Simulation summary

WC run on (100)-oriented HfGeO4 surface (P-421m, tetragonal), slab thickness = 9.2 Å finished: ionisation energy = 7.3 eV
SCAN+rVV10 run on (11-20)-oriented ordered ScP0.5As0.5 surface (R-3m, rhombohedral), slab thickness = 3.8 Å finished: ionisation energy = 4.9 eV
r2SCAN meta-GGA run on CsMgBr3 (P63/mmc), (10-10) surface, 19.6 Å film finished: ionisation energy = 6.0 eV
WC run on (100)-oriented ordered PbS0.75Se0.25 surface (Pmmn, orthorhombic), slab thickness = 8.4 Å finished: ionisation energy = 4.4 eV
DFT-LDA run on MnSn2O2Cl2 (C2/m, monoclinic), two-dimensional (2D) nanosheet, number of layers: 2 (remark: not the ground state) finished: ionisation energy = 4.9 eV
r2SCAN+D3(BJ) run on (11-20)-oriented Cd2SnS2Se surface (P3m1, trigonal), slab thickness = 4.0 Å finished: ionisation energy = 5.8 eV
BLYP run on (100)-oriented BaMoO4 surface (P21/m, monoclinic), slab thickness = 13.8 Å finished: ionisation energy = 5.5 eV
DFT (PBEsol) run on (100)-oriented In3Al2N2P3 surface (Imm2, orthorhombic), slab thickness = 3.8 Å finished: ionisation energy = 5.1 eV
SOGGA run on (100)-oriented K2MgSnTe4 surface (I-42m, tetragonal), slab thickness = 8.6 Å finished: ionisation energy = 5.5 eV
DFT (PBEsol) run on (11-20)-oriented MgZn2P2 surface (P-3m1, trigonal), slab thickness = 5.9 Å finished: ionisation energy = 4.9 eV
r2SCAN meta-GGA run on FeSbSe (P21/c), (010) surface, 12.1 Å film finished: ionisation energy = 4.8 eV
r2SCAN meta-GGA run on In2ZrCl6 (C2/m), (001) surface, 17.2 Å film finished: ionisation energy = 6.9 eV
HSE06 hybrid DFT run on (100)-oriented Na2MgSnSe4 surface (I-4, tetragonal), slab thickness = 17.2 Å finished: ionisation energy = 6.4 eV
r2SCAN+D4 run on Na6OTe2 (P-3m1), (10-10) surface, 5.9 Å film finished: ionisation energy = 4.7 eV
r2SCAN meta-GGA run on (111)-oriented Mg2RuH6 surface (Fm-3m, cubic), slab thickness = 11.4 Å finished: ionisation energy = 5.5 eV
DFT (PBEsol) run on SiGe (Pnnm), (001) surface, 7.9 Å film, hydrogen-capped finished: ionisation energy = 4.6 eV
r2SCAN+rVV10 run on (010)-oriented CeCoC2 surface (Cc, monoclinic), slab thickness = 5.2 Å finished: ionisation energy = 3.2 eV
r2SCAN+D3(BJ)-ATM run on YHOS (P21/m), (010) surface, 7.7 Å film finished: ionisation energy = 5.2 eV
DFT (PBEsol) run on (11-20)-oriented Na2SrO2 surface (P-3m1, trigonal), slab thickness = 7.5 Å finished: ionisation energy = 3.6 eV
HSE06@PBE run on (010)-oriented KCNSe surface (Pbcm, orthorhombic), slab thickness = 10.0 Å finished: ionisation energy = 6.2 eV
WC run on (101)-oriented BeCu2I4 surface (I-42m, tetragonal), slab thickness = 15.8 Å finished: ionisation energy = 5.3 eV
DFT (PBEsol) run on Ca4GeS5, slab model of the (100) surface, around 9 Å in thickness, indices relative to the ordered structure's axes, outermost Ca exchanged for Cd finished: ionisation energy = 5.1 eV
r2SCAN+rVV10 run on (100)-oriented Na2SrCoO4 surface (I-4, tetragonal), slab thickness = 11.4 Å finished: ionisation energy = 5.1 eV
DFT-LDA run on (110)-oriented ZnMoO4 surface (P2/c, monoclinic), slab thickness = 10.8 Å finished: ionisation energy = 8.4 eV